Calculated properties

With PBEsol ΔSCF on r²SCAN+rVV10 geometries, we obtain for a Cl atom (bonded to Ta, and to 2 Hf of the surface) of intact adsorbed TaCl5 on bare monoclinic HfO2(001) (coverage 0.95 per nm²) (remark: not checked against measurements; the surface is metastable, as it has a lower form; at best metastable, as a reacted form is lower) a Cl 2p3/2 CLS relative to gas-phase TaCl5 (Cl bonded to Ta, averaged over 5 atoms) of -0.90 eV.